At the DFT (PBEsol) level, φ-AgIn₂ (I4/mcm) shows an E_form of -0.06 eV per atom.
According to DFT (r2SCAN), Hf₂CSn (R3̄m) has a mean density of states in a window of roughly ±0.4 eV centred on EF of 0.426 states/eV per atom.